Computed values

At the DFT-PBEsol level, Ag1 Ba1 Na1 S4 Sn1 in #82 (P = 1 GPa) shows a volume of 24.3 Å³ per atom. According to DFT (LDA), Ge1 Sc2 Te4 in #166 (+0.5% equibiaxial strain in (0001)) has an energy relative to the unstrained cell of 0.409 meV/atom and a mean in-plane stress, positive in tension of 0.466 GPa.